DFT-r2SCAN predicts that the calcium lanthanum aluminum silicide CaLaAl₄Si₄ in No. 164 has a density of 3.11 g/cm^3, a ΔE vs. competing phases of -4 meV atom⁻¹, a cohesive energy of the solid of 4.32 eV/atom and a N(EF) of 0.20 per eV per atom.
r²SCAN+rVV10 gives huntite-type YGa₃(BO₃)₄ a density of 4.66 g/cm^3, a ΔE vs. competing phases of 10 meV atom⁻¹ and a cohesive energy of the solid of 6.29 eV/atom.
r²SCAN+rVV10 predicts that HNO3 in Cm has a density of 2.02 g/cm^3, a ΔE vs. competing phases of 27 meV atom⁻¹ and a cohesive energy of the solid of 3.61 eV/atom. Experiment gives HNO3 (P21/c) a density of 1.895 g/cm³ (single crystal, calculated from lattice constants, X-ray).
r²SCAN+rVV10 predicts that AgHgCdInS₄ in No. 82 has a density of 5.56 g/cm^3, a ΔE vs. competing phases of 18 meV atom⁻¹ and a cohesive energy of the solid of 3.05 eV/atom.
DFT-r2SCAN gives UNpTi in P-6m2 a density of 16.07 g/cm^3, a cohesive energy of the solid of 4.85 eV/atom and a N(EF) of 1.014 per eV per atom.
DFT-r2SCAN gives the rubidium calcium oxide Rb₂₂Ca₅O₁₆ in No. 6 a density of 3.87 g/cm^3, a ΔE vs. competing phases of 48 meV atom⁻¹ and a cohesive energy of the solid of 3.20 eV/atom.
r²SCAN+rVV10 gives Ge10Te3 in Im-3 a density of 5.73 g/cm^3, a ΔE vs. competing phases of 34 meV atom⁻¹ and a cohesive energy of the solid of 3.69 eV/atom.
DFT-r2SCAN gives the zirconium tin oxide ZrSn₂O₆ in No. 136 a density of 6.33 g/cm^3, a ΔE vs. competing phases of 47 meV atom⁻¹ and a cohesive energy of the solid of 5.70 eV/atom.